compound, case, functional, remark, molecular adsorption energy (negative if bound) [eV]
"Cu (111), bare", "(cyclopentadienyl)tris(dimethylamido)hafnium adsorbed on a full inhibitor layer of methanethiol (bound by MeSH → CH3S* + ½ H2; 6.1 per nm²), 1.48 nm² cell", r²SCAN+rVV10, not checked against measurements, -0.75
amorphous SiO₂ surface bearing 4.1 OH groups per nm², "(cyclopentadienyl)tris(dimethylamido)hafnium adsorbed on a full inhibitor layer of butyl(dimethylamino)dimethylsilane (bound by SiMe2(nBu)(NMe2) + H* → SiC6H15* + C2H7N; 2.1 per nm²), 1.45 nm² cell", optB88-vdW//r²SCAN+rVV10, not checked against measurements; one patch of a glass that a learned potential made; the slab has a lower form, -1.10
"amorphous Si₃N₄, surface groups: 4.3 NH₂/nm² + 4.3 NH/nm²", "HfCl4 adsorbed on a full inhibitor layer of acetylacetone (enol) (bound by Hacac + NH2* → C5H7O2* + NH3; 3.4 per nm²), less one molecule per cell,, 1.16 nm² cell", rev-vdW-DF2//r²SCAN+rVV10, not checked against measurements; one patch of a glass that a learned potential made; the slab has a lower form, -1.35
"Ru (0001), bare", "dicarbonyl(cyclopentadienyl)(ethyl)ruthenium adsorbed, 1.01 nm² cell", optB88-vdW//r²SCAN+rVV10, not checked against measurements, -2.55